First-principles data

[ωB97M-V//ωB97X-D3(BJ)] gaseous SnCl2I2, name: dichlorodiiodotin (remark: not checked against measurements): vertical IP = 10.04 eV, adiabatic ionization potential = 9.67 eV, electron affinity E(optimized neutral) − E(optimized anion) = 2.71 eV
[transition-state theory on HSE06-D3(BJ)//r2SCAN+rVV10] α-cristobalite SiO2(101) with 4.9 single silanols per nm², reaction Hf-O-H* + SiH3(NiPr2) → Hf-O-SiH3* + HNiPr2 (next cycle's ligand exchange; following O-H* + HfCl4 → O-HfCl3* + HCl and then O-HfCl3* + H2O → O-HfCl2(OH)* + HCl and then O-HfCl2(OH)* + H2O → O-HfCl(OH)2* + HCl and then O-HfCl(OH)2* + H2O → O-Hf(OH)3* + HCl; the grafted Hf is bonded to one O and one OH of the surface), 1.63 nm² cell (remark: r2SCAN+rVV10 missed its lab check on barriers): log10(k/s⁻¹) from the adsorbed state at 100 °C = 7.6, log10(k/s⁻¹) from the adsorbed state at 200 °C = 8.6, log10(k/s⁻¹) from the adsorbed state at 300 °C = 9.1, log10(k/s⁻¹) from the adsorbed state at 400 °C = 9.5
[r2SCAN] a-In–Ga–Zn–O with cation ratio In:Ga:Zn = 4:2:3, O atom (bonded to 2 In and 1 Zn; 3.82 Å from the defect) at interstitial H (charge -1; as a hydroxyl; nearest metals Zn at 2.3 Å, Ga at 2.3 Å, Zn at 2.6 Å, Zn at 2.7 Å and In at 2.7 Å) (remark: such values missed their lab check; a learned potential made the glass; metals trap two of the electrons, and in HSE06 such forms are almost never as stable as charge +1): C_Q(¹⁷O) = 5.76 MHz, quadrupole asymmetry parameter η = 0.33
[harmonic transition-state theory on optB88-vdW//rev-vdW-DF2] β-Mo2N(001) surface reaction Mo(NH)Cl(ad) + H(ad) → Mo(NH)(ad) + HCl(ad) (Mo/N termination) (remark: the same calculation in rev-vdW-DF2 missed its lab check on barriers; the program warned about an electronic state; probably too high; only an estimate, as no saddle converged): log₁₀(k_1/s⁻¹), forward step, per site with θ = 1 for each adsorbed reactant, T = 200 °C = -17.8, log₁₀(k_1/s⁻¹), forward step, per site with θ = 1 for each adsorbed reactant, T = 300 °C = -12.1, log₁₀(k_1/s⁻¹), forward step, per site with θ = 1 for each adsorbed reactant, T = 400 °C = -8.2, log10 of the backward rate constant in site⁻¹ s⁻¹ at 300 °C and unit coverages = 11.2
[r2SCAN+rVV10] bare ruthenium(0001), reaction Hf(OiPr)4 → C12H27HfO4* + H* (by C-H scission; Hf(OiPr)4 = tetraisopropoxohafnium), simulation cell cross-section 1.57 nm²: d_TS(C–H) of the bond cleaved in the reaction = 1.48 Å, lower bound on the magnitude of the imaginary vibrational frequency at the transition state = 867 cm-1, zero-point energy of the transition state less that of the separated reactants = -0.21 eV
[B3LYP-D4/C-PCM with 12 explicit outer waters] aqueous-phase C6H18N4, singlet; ligand, in any protonation state: triethylenetetramine: average hydrogen-bond number ⟨N_HB⟩ (donor: solute, acceptor: outer waters) = 1.3, avg. no. of H-bonds accepted from outer H₂O = 4
[RPBE on r2SCAN+rVV10 geometries] a shorted capacitor of wurtzite AlN (0001) between Ti-ended TiN(111) electrodes, 6 cation planes thick, rock-salt TiN strained to fit the film, abrupt single-domain model (remark: the same calculation in r2SCAN+rVV10 missed its lab check; the film is so thin that its interfaces distort its middle; sensitive to spin; includes any change in the interface's bonding): Φ_n(P away from electrode) − Φ_n(P toward electrode) = -0.27 eV
[ωB97M-V//ωB97X-D3(BJ)] gas-phase EI fragmentation pathway Pt(O2CH)2 + e⁻ → [Pt(O2CH)]⁺ + O2CH + 2e⁻ (remark: not checked against measurements): 0 K thermochemical limit for the reaction = 13.20 eV
[r2SCAN] LiF (space group Fm-3m, No. 225), (110) cleavage, interlayer spacing 1.41 Å at the cut, mixed Li/F termination on both faces: rigid decohesion energy at an opening of 1.05 Å = 1.276 J m-2, rigid decohesion energy at an opening of 1.4 Å = 1.590 J m-2, rigid decohesion energy at an opening of 1.9 Å = 1.855 J m-2, rigid decohesion energy at an opening of 2.6 Å = 2.018 J m-2, rigid decohesion energy at an opening of 3.6 Å = 2.084 J m-2, unrelaxed cleavage energy at full separation = 2.103 J m-2
[harmonic transition-state theory on optB88-vdW//rev-vdW-DF2] the reaction Ti(CH3CH(CH2)CH3)CpCl2* → TiCpCl2* + CH3CH(CH2)CH3* on Al-terminated Al3Ti(110) (remark: the same calculation in rev-vdW-DF2 missed its lab check on barriers; the saddle is mainly another motion than the bond's breaking): log10(k_1/s⁻¹), forward step, T = 200 °C = 5.8, log10(k_1/s⁻¹), forward step, T = 300 °C = 7.1, log10(k_1/s⁻¹), forward step, T = 400 °C = 8.0, log10 of the backward rate constant in site⁻¹ s⁻¹ at 300 °C and unit coverages = -0.3
[DD-RSH-CAM] 2H-WSe2, substitutional calcium impurity at the tungsten site (Ca(W)) (remark: a further charge may be stable): most positive stable charge state = 0.00 e
[detailed balance with unit sticking on RPBE//rev-vdW-DF2] TiF4* on Si/Ti-terminated Ti5Si3(0001) (remark: the same calculation in rev-vdW-DF2 missed its lab check on binding energies; the program warned about an electronic state): log10 k_des(200 °C) in s⁻¹ = 5.9, log10 k_des(300 °C) in s⁻¹ = 7.8, log10 k_des(400 °C) in s⁻¹ = 9.1
[transition-state theory on rev-vdW-DF2//r2SCAN+rVV10] disordered RuO2 layer on Ru(0001), with 3.8 OH per nm² (a model of ruthenium's native oxide), reaction O-H* + RuO4 → O* and (RuO4·H)*, 1.57 nm² cell, gas at 10 Pa (remark: this method missed its lab check on sticking probabilities; a structure isn't fully relaxed; includes a rearrangement of the surface; its electronic state is in doubt; one patch of a glass that a learned potential made; other bonds change too; the product can fall back, so it assumes a further step that takes 1 s; with estimated vibrations): log10 of the net rate per site in s⁻¹ at 150 °C, ignoring competing reactions = -10.4, log10 of the net rate per site in s⁻¹ at 250 °C, ignoring competing reactions = -8.5, log10 of the net rate per site in s⁻¹ at 350 °C, ignoring competing reactions = -8.1, log10 of the net rate per site in s⁻¹ at 450 °C, ignoring competing reactions = -8.9
[r2SCAN+rVV10] bare GaSb(110), reaction Sn (adatom) + Ga (top layer) → Sn (top layer) + Ga (adatom) (an adatom's exchange into the top layer), periodic surface cell, 1.58 nm²: lower bound on the imaginary vibrational wavenumber of the transition state = 64 cm-1
[HSE06 ΔSCF on r2SCAN geometries] amorphous oxide of In and Ga in the atomic ratio 1:2, O atom (of a hydroxyl; neighbours Ga at 2.09 Å (which has 5 O), In at 2.22 Å (6 O), Ga at 2.30 Å (5 O); H at 0.978 Å; 0.98 Å from the defect) at interstitial H (charge -1; as a hydroxyl; nearest metals Ga at 2.5 Å, In at 2.6 Å, Ga at 2.6 Å, In at 2.8 Å and Ga at 2.9 Å) (remark: a learned potential made the glass; metals trap two of the electrons, and in HSE06 such forms are almost never as stable as charge +1; includes a lasting rearrangement of the glass; without the cell's charged background, about 0.2 eV higher per unit of positive charge): O 1s BE shift vs. mean O BE of the defect-free film = 0.80 eV
[optB88-vdW//rev-vdW-DF2] AlH(CH3)2Cl adsorbed on Al-terminated γ-TiAl(110) (remark: the same calculation in rev-vdW-DF2 missed its lab check; a bond is so stretched that an adsorbate may be little more than its pieces; some starts fell apart, so it may be short-lived): E_f (vs. Al(s), CH4(g), HCl(g), H2(g)) = -1.41 eV
[r2SCAN with half a core hole] amorphous InGaZnO4, O atom (neighbours Ga at 1.85 Å (which has 4 O), In at 2.19 Å (6 O), In at 2.23 Å (6 O), In at 2.63 Å (6 O); 3.93 Å from the defect) at an O vacancy (charge +2; the missing O was bonded to 2 Ga and 1 Zn; nearest metals Ga at 2.3 Å, Zn at 2.4 Å, Ga at 2.4 Å, Ga at 3.1 Å and In at 3.5 Å), smeared by 1 eV, energy axis anchored to the peak position measured for ZnO (remark: such values missed their lab check; a learned potential made the glass): O K-edge XANES peak energy (peak 5 of 5) = 545.8 eV
[r2SCAN+rVV10] a shorted capacitor of wurtzite GaN (0001) between Si-ended NiSi2(111) electrodes, 8 cation planes thick, fluorite-type NiSi2 strained to fit the film, abrupt single-domain model, at the interface that the polarization points toward (remark: not checked against measurements): areal density of Ga(film)–Si(electrode) contacts = 8.6 per nm², minimum d(Ga–Si) across the interface (film Ga, electrode Si) = 2.44 Å, mean interfacial bond length between film Ga and electrode Si = 2.44 Å, areal density of Ga(film)–Ni(electrode) contacts = 2.9 per nm², minimum d(Ga–Ni) across the interface (film Ga, electrode Ni) = 2.69 Å, mean interfacial bond length between film Ga and electrode Ni = 2.69 Å
[PBEsol] Al3Li (space group Pm-3m, No. 221), site-exchange disorder, chemical long-range order 0.74 on a scale from 0 for random to 1 for ordered: typical Li–Li nearest-neighbor distance = 2.84 Å, typical shortest Li–Al distance for each Li atom = 2.81 Å, typical Al–Al nearest-neighbor distance = 2.82 Å
[r2SCAN+rVV10] polar orthorhombic (Pca21) ZrO2 with uncompensated vacancies on 1.56% of the O sites, (001) film at +2% biaxial strain, Zr32O63 cell, single domain, axis 1 the long one and 3 along the polarization as counted from fluorite (remark: not checked against measurements): elastic stiffness constant C11 = 265 GPa, elastic stiffness constant C22 = 355 GPa, elastic stiffness constant C33 = 323 GPa, elastic stiffness constant C23 = 103 GPa, elastic stiffness constant C13 = 71 GPa, elastic stiffness constant C12 = 81 GPa
[DD-PBE0 on HSE06 geometries] 4H-SiC, substitutional chlorine impurity at the carbon site (Cl(C)), 4H polytype, charge +2, spin 1/2, on the hexagonal site of C, about Cs symmetry, nucleus: Cl with 4 Si at 2.26 to 2.50 Å, part of the defect, 2.5 Å from the atom with the most spin: quadrupolar coupling constant C_Q of chlorine-35 = 13.2 MHz, net unpaired spin inside the atomic Voronoi polyhedron = 0.020 electrons
[r2SCAN-D4/SMD//B3LYP-D4] water attack on cluster-modeled Nb2O5 (NbO(OH)2-ONbO(OH)2) with Nb-O bond rupture in aqueous solution, +3 explicit H2O, pure H2O, hydrolysis (remark: this method missed its lab check; the metal has fewer neighbors than in many solids, so may react far more easily than its film; the metal may hold too few waters; ωB97M-V's barriers on metals are below measured ones; forms with a further bridge, which can be much lower, were left out): Gibbs free energy barrier at 25 °C (largest rise from the reactants or any preceding minimum) = 46.5 kJ/mol, log10 of the pseudo-first-order Eyring rate constant per bond in s⁻¹ at 25 °C in pure water = 4.7
[r2SCAN] MgO (space group Fm-3m, No. 225), magnesium-vacancy-assisted migration of magnesium-site sodium, path: the lowest for long-range travel, charge -3 (remark: the pair may not be bound; a rival form or path lies close; not checked against measurements): lowest eigenvalue of the saddle-point elastic dipole tensor relative to the orientation-averaged ground state (positive for lattice expansion) = -2.1 eV, intermediate principal value of the saddle-point elastic dipole tensor relative to the orientation-averaged ground state (positive = expansive) = -2.0 eV, largest principal value of the saddle-point elastic dipole tensor relative to the orientationally averaged ground-state dipole tensor (positive for lattice expansion) = 16.0 eV
[r2SCAN+rVV10//rev-vdW-DF2] WCl6 (space group R-3, No. 148) (remark: not checked against measurements; has imaginary modes): harmonic formation free energy at 200 °C relative to solid W and gaseous Cl2 at 1 bar = -0.788 eV/atom, harmonic formation free energy at 300 °C relative to solid W and gaseous Cl2 at 1 bar = -0.724 eV/atom, harmonic formation free energy at 400 °C relative to solid W and gaseous Cl2 at 1 bar = -0.662 eV/atom
[transition-state theory with Eckart tunneling on ωB97M-V//ωB97X-D3(BJ)] bimolecular gas-phase exchange Ga(CH3)3 + SiH2Cl2 → GaH(CH3)2 + SiHCl2CH3 (remark: not checked against measurements): log₁₀ of the rate coefficient in cm³ molecule⁻¹ s⁻¹ at 100 °C in the high-pressure limit = -27.9, log₁₀ of the rate coefficient in cm³ molecule⁻¹ s⁻¹ at 200 °C in the high-pressure limit = -25.2, log₁₀ of the rate coefficient in cm³ molecule⁻¹ s⁻¹ at 300 °C in the high-pressure limit = -23.4, log₁₀ of the rate coefficient in cm³ molecule⁻¹ s⁻¹ at 400 °C in the high-pressure limit = -22.1
[ωB97M-V//ωB97X-D3(BJ)] WF⁺ formation from gaseous WF2⁺ by neutral loss of F (remark: not checked against measurements): dissociation energy D_0 = 5.82 eV
[r2SCAN] Nb (space group Im-3m, No. 229), O(i) diffusion (remark: this method missed its lab check on diffusivities): classical energy barrier to three-dimensional migration (no ZPE) = 1.13 eV, migration energy for three-dimensional diffusion including zero-point energy = 1.11 eV
[rev-vdW-DF2] cyclo[CH(SiCl3)CHCHCHCH] adsorbed on Sc/Si-terminated ScSi(010) (axes c < a < b) (remark: some starts fell apart, so it may be short-lived): maximum C–C bond distance in the adsorbate = 1.51 Å
[PBEsol] wurtzite AlN with Ga on 50% of the cation sites, stress-free, one quasi-random Al24Ga24N48 cell: ε_⊥^S (static, E ⊥ c) = 9.13, ε_33^S (static) = 10.34
[CCSD(T)//PBE0-D3(BJ)] gas-phase reaction SiH2(NMe2)2 → Si(NMe2)2 + H2: reaction enthalpy change, ΔH_rxn (298 K) = 132.0 kJ/mol
[PBEsol + defect scattering theory] HfAl (space group Cmcm), off-center N on Al's site (remark: not checked against measurements): direction-averaged residual resistivity per atomic percent in the dilute limit = 59.0 μΩ cm per at.%
[r2SCAN] amorphous In-Ga-Zn oxide (In:Ga:Zn = 2:1:2), O atom (neighbours Zn at 1.95 Å (which has 4 O), Zn at 1.97 Å (5 O), Zn at 1.98 Å (3 O), In at 2.21 Å (4 O); 2.68 Å from the defect) at interstitial H (charge -1; as H on metal; nearest metals Zn at 1.6 Å, In at 2.0 Å, Zn at 2.8 Å, Zn at 3.5 Å and Zn at 3.6 Å) (remark: not checked against measurements; a learned potential made the glass; usually not the lowest form at this charge; without the cell's charged background, about 0.2 eV higher per unit of positive charge; with the core hole its sign may differ): initial-state O 1s core-level shift (CLS) from the mean O binding energy in the defect-free film = -0.70 eV, defect-induced initial-state shift in the O 1s binding energy of the same atom = -0.62 eV